crystal; space group; case; expt.; theory; remark; result
wurtzite ZnO; -; under biaxial strain of +2% in the (0001) plane; unstrained ZnO (P63mc): hole mass = 0.59 m_e (overall value); DFT (r2SCAN); -; "harmonic average of the effective mass of holes over crystal directions 0.545 m₀; strain energy 6.506 meV/atom; avg. in-plane stress (+ = tension) 4.169 GPa"
antiperovskite K3OI; -; P = 2 GPa; -; PBEsol+D3(BJ); -; harmonic average of the effective mass of holes over crystal directions 1.113 m₀
InScY2N4; P4mm, #99; -; -; DFT (r2SCAN); -; harmonic average of the effective mass of holes over crystal directions 0.402 m₀
Al3GaAs4; I-42m, #121; -; -; DFT (PBEsol); -; harmonic average of the effective mass of holes over crystal directions 0.196 m₀
beta-cristobalite SiO2; I-42d; +2% uniaxial strain along [001]; -; DFT (PBEsol); -; "harmonic average of the effective mass of holes over crystal directions 3.185 m₀; strain energy 1.501 meV/atom; uniaxial stress σ (positive in tension) 1.567 GPa"
Al2GaAs2Sb; I-4m2, #119; -; -; DFT (r2SCAN); -; harmonic average of the effective mass of holes over crystal directions 0.196 m₀
antifluorite K2Se; Fm-3m, #225; -; -; DFT (PBE); doubtful; harmonic average of the effective mass of holes over crystal directions 3.038 m₀
beta-SrCN2; R-3m, #166; (0001) in-plane biaxial strain of +1.6%, no out-of-plane cell relaxation; -; DFT-LDA; -; "harmonic average of the effective mass of holes over crystal directions 0.800 m₀; strain energy 3.609 meV/atom; avg. in-plane stress (+ = tension) 2.121 GPa"
GaBPSb; P3m1, #156; -; -; DFT (PBEsol); -; "harmonic average of the effective mass of holes over crystal directions 0.235 m₀; Voigt–Reuss–Hill shear modulus 65.51 GPa; VRH Young's modulus 158.9 GPa; elastic stiffness coefficient c11 193.6 GPa; elastic stiffness coefficient c12 49.29 GPa"
tetragonal KHF2; -; -; -; DFT-LDA; doubtful; harmonic average of the effective mass of holes over crystal directions 4.382 m₀
B2NP; P-4m2, #115; -; -; GLLB-SC; -; harmonic average of the effective mass of holes over crystal directions 0.293 m₀
AlInN2; R3m, #160; under biaxial strain of -1.6% in the (0001) plane; -; DFT (r2SCAN); -; "harmonic average of the effective mass of holes over crystal directions 0.434 m₀; strain energy 7.798 meV/atom; avg. in-plane stress (+ = tension) -5.954 GPa"
α-GeTe; R3m; -2% biaxial strain in the (0001) plane; GeTe (R3m): hole mass = 0.3 m_e (2e+20 carriers per cm³, density-of-states); DFT (PBE); -; "harmonic average of the effective mass of holes over crystal directions 0.187 m₀; strain energy 6.343 meV/atom; avg. in-plane stress (+ = tension) -1.813 GPa"
ZnCdSSe; R3m, #160; -; -; PW91; -; harmonic average of the effective mass of holes over crystal directions 0.243 m₀
Si2As2O; Cmc21; -; -; mBJ; -; harmonic average of the effective mass of holes over crystal directions 0.724 m₀
cubic BN; -; P = 6 GPa; -; RPBE; -; harmonic average of the effective mass of holes over crystal directions 0.532 m₀
zinc-blende ZnS; -; P = 2.5 GPa; ZnS (zincblende, F-43m) at ambient pressure: hole mass = 0.59 m_e (300 K); DFT (PBE); -; harmonic average of the effective mass of holes over crystal directions 0.369 m₀
zinc-blende SiGe; F-43m; +0.5% biaxial strain in the (001) plane; -; GFN1-xTB (tight binding); doubtful: the gap is so narrow that the bands may be inverted; harmonic average of the effective mass of holes over crystal directions 0.207 m₀
zinc-blende CdS; F-43m, #216; -; "CdS (P63mc): shear modulus = 15 GPa, Young's modulus = 45 GPa; CdS (wurtzite, P63mc): hole mass = 0.8 m_e"; DFT (PBEsol); -; "harmonic average of the effective mass of holes over crystal directions 0.264 m₀; Voigt–Reuss–Hill shear modulus 17.50 GPa; VRH Young's modulus 47.94 GPa; elastic stiffness coefficient c11 74.14 GPa; elastic stiffness coefficient c12 54.88 GPa"
rock-salt CsF; Fm-3m, #225; -; -; DFT (PBEsol); -; harmonic average of the effective mass of holes over crystal directions 1.820 m₀
cristobalite-like GeSe2; I-42d, #122; -; -; PBEsol+SOC; -; harmonic average of the effective mass of holes over crystal directions 0.354 m₀
zinc-blende BeTe; -; -; -; DFT (PBE); -; harmonic average of the effective mass of holes over crystal directions 0.267 m₀
zinc-blende CdTe; F-43m, #216; under biaxial strain of -2.4% in the (001) plane; unstrained CdTe (F-43m): hole mass = 0.63 m_e; DFT (PBE); -; "harmonic average of the effective mass of holes over crystal directions 0.130 m₀; strain energy 5.094 meV/atom; avg. in-plane stress (+ = tension) -0.946 GPa"
ZnSiN2; P3m1, #156; -; -; DFT-LDA; -; "harmonic average of the effective mass of holes over crystal directions 0.684 m₀; Voigt–Reuss–Hill shear modulus 100.9 GPa; VRH Young's modulus 258.1 GPa; elastic stiffness coefficient c11 335.3 GPa; elastic stiffness coefficient c12 128.8 GPa"